Simulation summary

crystal & method & Ru partial charge in the first reactant (Hirshfeld scheme) [e] & r(N-O) for the reacting bond of reactant 2 [Å] & Mayer bond order of the reacting N-O bond in the second reactant & q_Hirshfeld(N) at the reaction site in reactant 2 [e] \\
\hline
formation of RuH2(O)(PF3)3 and N2 from RuH2(PF3)3 and N2O by gas-phase O-atom transfer & ωB97X-D3(BJ) & 0.06 & 1.18 & 1.74 & 0.22 \\